PtAl2 (platinum dialuminide), (311) thin film, thickness ~7 Å, Ni replacing the outermost Al atoms by HSE06 → density of states N(E) averaged over approximately EF ± 0.2 eV 0.292 states/eV per atom
Ni3Ge in Pmmn, (100) facet, 8.1 Å thick layer by LDA → density of states N(E) averaged over approximately EF ± 0.2 eV 0.997 states/eV per atom
Co2Pt2NiAl in P4mm, (110) surface, 5.7 Å film by LDA → density of states N(E) averaged over approximately EF ± 0.2 eV 1.435 states/eV per atom, spin polarisation in the vicinity of the Fermi level -57.46 %, largest single-site spin moment (m_max) 1.997 μ_B
Ti3In3Al2 in P-62m, (10-10) facet, 6.4 Å thick layer by HSE06 → density of states N(E) averaged over approximately EF ± 0.2 eV 0.621 states/eV per atom
Pd7InGe2 in I4/mmm, (100) facet, 8.0 Å thick layer by PBEsol (remark: doubtful) → density of states N(E) averaged over approximately EF ± 0.2 eV 0.327 states/eV per atom
RuRh5Al6 in Immm, (001) facet, 12.6 Å thick layer by HSE03 → density of states N(E) averaged over approximately EF ± 0.2 eV 0.270 states/eV per atom
Hf4CN3 in P4/mmm, (110) facet, 4.5 Å thick layer by HSE06 (remark: doubtful) → density of states N(E) averaged over approximately EF ± 0.2 eV 0.391 states/eV per atom
Hf6GaSb2 in P-62m, (10-10) facet, 19.4 Å thick layer by r2SCAN → density of states N(E) averaged over approximately EF ± 0.2 eV 0.663 states/eV per atom
Y2PtAl in P4/mmm, (110) surface, 5.0 Å film by SG4 → density of states N(E) averaged over approximately EF ± 0.2 eV 1.254 states/eV per atom
YPd2Au8 in C2/m, (100) facet, 7.2 Å thick layer by WC (remark: doubtful) → density of states N(E) averaged over approximately EF ± 0.2 eV 0.410 states/eV per atom
CeRuSi3 in I4mm by r2SCAN → density of states N(E) averaged over approximately EF ± 0.2 eV 0.694 states/eV per atom
MoRh2 in Pnma, (100) facet, 4.7 Å thick layer by r2SCAN → density of states N(E) averaged over approximately EF ± 0.2 eV 1.033 states/eV per atom
Ti2NbC in C2/m, (100) facet, 9.9 Å thick layer by r2SCAN → density of states N(E) averaged over approximately EF ± 0.2 eV 1.013 states/eV per atom
RhSn4 in Ccce by PBEsol → density of states N(E) averaged over approximately EF ± 0.2 eV 0.394 states/eV per atom
ZrCu3 in P63/mmc, (0001) facet, 4.2 Å thick layer by PBEsol (remark: doubtful) → density of states N(E) averaged over approximately EF ± 0.2 eV 0.974 states/eV per atom
Rh4Pd in Immm, (001) facet, 6.7 Å thick layer by r²SCAN+D3(BJ) → density of states N(E) averaged over approximately EF ± 0.2 eV 1.974 states/eV per atom
TiTaPtAl3 in Amm2 by r2SCAN → density of states N(E) averaged over approximately EF ± 0.2 eV 0.425 states/eV per atom
BaAg3Sn in I4mm, (100) facet, 9.9 Å thick layer by r²SCAN+rVV10+SOC → density of states N(E) averaged over approximately EF ± 0.2 eV 0.575 states/eV per atom
MgVN2 in R-3m, (11-20) facet, 5.8 Å thick layer by SCAN+rVV10 → density of states N(E) averaged over approximately EF ± 0.2 eV 0.208 states/eV per atom, spin polarisation in the vicinity of the Fermi level 97.47 %, largest single-site spin moment (m_max) 1.059 μ_B
LaPdGe2Si in I4mm, (100) surface, 6.7 Å film by PBEsol → density of states N(E) averaged over approximately EF ± 0.2 eV 0.588 states/eV per atom
PtAg5 in P-62m, (10-10) surface, 4.3 Å film by LDA → density of states N(E) averaged over approximately EF ± 0.2 eV 0.326 states/eV per atom
PtCu3 in Pm-3m, (111) surface, 6.4 Å film by r2SCAN (remark: doubtful) → density of states N(E) averaged over approximately EF ± 0.2 eV 0.329 states/eV per atom
NbW2Mo4 in I4mm by r2SCAN → density of states N(E) averaged over approximately EF ± 0.2 eV 0.389 states/eV per atom
ScHf5C6 in C2/m, (010) facet, 9.8 Å thick layer by optB88-vdW → density of states N(E) averaged over approximately EF ± 0.2 eV 0.390 states/eV per atom